Computed values

compound  case  method  remark  result
a-Al2O3 with a surface OH coverage of 7.2 per nm²  reaction [C2H5O]* + Mo(cht)(CO)3 → [C2H5O]Mo(cht)(CO)2* + CO (Mo(cht)(CO)3 = tricarbonyl(cycloheptatriene)molybdenum) at a full inhibitor layer of ethanol (bound by EtOH + OH* → C2H5O* + H2O; 5.4 per nm²), cell footprint 1.11 nm²  HSE06-D3(BJ)//r2SCAN+rVV10  not checked against measurements; a spectator ligand has slipped on or left its metal; an unconfirmed saddle; one patch of a glass that a learned potential made; the slab has a lower form  saddle-point energy relative to the isolated reactants 1.89 eV; surface reaction barrier starting from the adsorbed state 2.55 eV
amorphous Si3N4 surface with 4.3 NH2 nm⁻² and 4.3 NH nm⁻²  reaction [C2H3O2]* + HfCl4 → Cl* + [C2H3O2]HfCl3 at a full inhibitor layer of acetic acid (bound by AcOH + NH2* → C2H3O2* + NH3; 4.3 per nm²), less one molecule per cell,, cell footprint 1.16 nm²  r2SCAN+rVV10  not checked against measurements; its edge-sharing tetrahedra may be unusually reactive; one patch of a glass that a learned potential made; the slab has a lower form  saddle-point energy relative to the isolated reactants 0.25 eV; surface reaction barrier starting from the adsorbed state 2.38 eV; reaction energy to the adsorbed products, relative to the separated reactants -1.29 eV; reaction energy including product desorption, relative to the separated reactants 0.02 eV
a-HfO2 with a surface OH coverage of 6.7 per nm²  reaction O-[C3H7Cl2Si]* + HfCp(NMe2)3 → O-Hf(C5H5)(NMe2)2* + [C3H7Cl2Si]NMe2 (HfCp(NMe2)3 = (cyclopentadienyl)tris(dimethylamido)hafnium) at a full inhibitor layer of trichloro(propyl)silane (bound by Si(nPr)Cl3 + H* → SiC3H7Cl2* + HCl; 2.5 per nm²), cell footprint 1.19 nm²  HSE06-D3(BJ)//r2SCAN+rVV10  not checked against measurements; from a constrained structure, not a true saddle; one patch of a glass that a learned potential made  saddle-point energy relative to the isolated reactants 2.93 eV; surface reaction barrier starting from the adsorbed state 3.82 eV
clean W(110) surface  reaction HfCp(NMe2)3 → C11H22HfN3* + H* (by C-H scission; HfCp(NMe2)3 = (cyclopentadienyl)tris(dimethylamido)hafnium) at a full inhibitor layer of thiophene (bound by thiophene → C4H4S*; 2.7 per nm²), cell footprint 1.48 nm²  optB88-vdW//r2SCAN+rVV10  not checked against measurements  saddle-point energy relative to the isolated reactants 0.05 eV; surface reaction barrier starting from the adsorbed state 1.19 eV; change in transition-state energy due to the inhibitor (inhibited − uninhibited, most favorable site on each) 2.57 eV
a-TiO2 with a surface OH coverage of 4.1 per nm²  reaction [C2H5O]* + Ru(EtCp)2 → EtCp* + [C2H5O]Ru(EtCp) (Ru(EtCp)2 = bis(ethylcyclopentadienyl)ruthenium) at a full inhibitor layer of ethanol (bound by EtOH + OH* → C2H5O* + H2O; 4.1 per nm²), less one molecule per cell,, cell footprint 1.46 nm²  optB88-vdW//r2SCAN+rVV10  not checked against measurements; from a constrained structure, not a true saddle; one patch of a glass that a learned potential made; the constraint may raise the top; the products lie above the transition state  saddle-point energy relative to the isolated reactants 1.56 eV
clean Ru(0001) surface  reaction HfCp(NMe2)3 → Hf(C5H5)(NMe2)2* + NMe2* (HfCp(NMe2)3 = (cyclopentadienyl)tris(dimethylamido)hafnium) at a full inhibitor layer of trimethylamine (bound by NMe3 → C3H8N* + ½ H2; 3.2 per nm²), cell footprint 1.57 nm²  rev-vdW-DF2//r2SCAN+rVV10  not checked against measurements; from a constrained structure, not a true saddle; the inhibitors move aside, over an unknown barrier  saddle-point energy relative to the isolated reactants 2.02 eV; surface reaction barrier starting from the adsorbed state 2.73 eV; change in transition-state energy due to the inhibitor (inhibited − uninhibited, most favorable site on each) 3.80 eV
a-SiO2 with a surface OH coverage of 4.1 per nm²  reaction O-[C3H9Si]* + WF6 → O-WF5* + [C3H9Si]F at a full inhibitor layer of (dimethylamino)trimethylsilane (bound by SiMe3(NMe2) + H* → SiC3H9* + C2H7N; 2.8 per nm²), less one molecule per cell,, cell footprint 1.45 nm²  rev-vdW-DF2//r2SCAN+rVV10  not checked against measurements; one patch of a glass that a learned potential made; the slab has a lower form  saddle-point energy relative to the isolated reactants 1.72 eV; surface reaction barrier starting from the adsorbed state 2.03 eV; reaction energy to the adsorbed products, relative to the separated reactants -0.50 eV; reaction energy including product desorption, relative to the separated reactants -0.06 eV
bare TiN(100) surface  reaction GaCl3 → GaCl2* + Cl*, cell footprint 1.16 nm²  optB88-vdW//r2SCAN+rVV10  r2SCAN+rVV10 missed its lab check on barriers; a higher saddle may lie on the way; other bonds change too; the saddle may be that of another motion  saddle-point energy relative to the isolated reactants -3.06 eV
clean Cu(111) surface  reaction Hf(NMe2)4 → Hf(NMe2)3* + NMe2* (Hf(NMe2)4 = tetrakis(dimethylamido)hafnium) at a full inhibitor layer of 3-hexyne (bound by hexyne → C6H9* + ½ H2; 2.7 per nm²), cell footprint 1.48 nm²  r2SCAN+rVV10  not checked against measurements; an unconfirmed saddle  saddle-point energy relative to the isolated reactants 1.30 eV; surface reaction barrier starting from the adsorbed state 1.99 eV
clean Mo(110) surface  reaction [C5H7O2]* + Mo(cht)(CO)3 → [C5H7O2]Mo(cht)(CO)2* + CO (Mo(cht)(CO)3 = tricarbonyl(cycloheptatriene)molybdenum) at a full inhibitor layer of acetylacetone (enol) (bound by Hacac → C5H7O2* + ½ H2; 3.3 per nm²), cell footprint 1.54 nm²  r2SCAN+rVV10  not checked against measurements; an unconfirmed saddle  saddle-point energy relative to the isolated reactants 1.61 eV; surface reaction barrier starting from the adsorbed state 2.30 eV
amorphous H12Si108 (a-Si:H, 10 at.% H)  reaction Si-Si + H2O → Si-OH + H-Si of one molecule with one Si-Si bond, min. found across such bonds  r2SCAN on r2SCAN+rVV10 geometries  barely checked against measurements; a learned potential made the glass; some cells of the glass have a lower form; probably about 0.2 eV too low, to judge by coupled cluster on molecules  ΔE‡ (relative to the separated gas molecule and glass) 0.79 eV